Calculated properties

PET-MAD-S 1.6 (machine-learned potential) gives NbNO (space group I41md) (+3% biaxial strain in the (001) plane, other dimensions held) an energy relative to the unstrained cell of 35.15 meV/atom and a mean in-plane stress, positive in tension of 13.91 GPa.